Calculated properties

PBEsol gives ScBaS₂F (space group P4/mmm) an electron effective mass of 0.33 m_0.